Calculated properties

Task: estimate the DFT-r2SCAN result for Si2GeO6 (C222, #21).
Answer: calculated bandgap 5.14 eV